DFT results

* BaMgPt2Al [I-4m2], (100) facet, 6.4 Å thick film: rVV10 work function 3.71 eV
* Sr2CuO2ClI [I4mm], (100) facet, 5.9 Å thick film: r2SCAN meta-GGA work function 4.16 eV
* Mn2Al3Si2 [Cm], (010) facet, 7.5 Å thick film: DFT (PBEsol) work function 4.35 eV
* SrLaZn2Si2 [P-3m1], (11-20) facet, 10.5 Å thick film: TASK work function 2.98 eV
* WAl, (001) slab, ~11 Å thick, outermost Al replaced by Ga: r2SCAN meta-GGA work function 3.92 eV
* Y5RhAu4 [P4/mmm], (110) facet, 7.5 Å thick film: DFT-LDA work function 3.08 eV
* La3NiSi3 [Imm2], (010) facet, 8.7 Å thick film: r2SCAN meta-GGA work function 3.21 eV
* MnNiS4 [C2/m], two-dimensional (2D) nanosheet, 2 ML: rVV10 work function 5.96 eV